Calculated properties

DFT (r2SCAN) gives ScPdCu4 (space group F-43m) an occupation n_3d per Sc atom of 1.9, a centre of gravity of the occupied Sc 3d states with respect to the Fermi energy of -2.47 eV, an occupation n_4d per Pd atom of 9.4, a centre of gravity of the occupied Pd 4d states with respect to the Fermi energy of -2.91 eV, an occupation n_3d per Cu atom of 9.7 and a centre of gravity of the occupied Cu 3d states with respect to the Fermi energy of -3.24 eV.
r²SCAN+rVV10 gives triclinic C10H14B2Cl4CuN2O4 (space group P-1) an occupation n_2p per B atom of 1.3, an occupied B 2p band center relative to the valence band maximum of -5.72 eV, an occupation n_2p per C atom of 2.8, an occupied C 2p band center relative to the valence band maximum of -5.53 eV, an occupation n_2p per O atom of 4.9 and an occupied O 2p band center relative to the valence band maximum of -4.88 eV.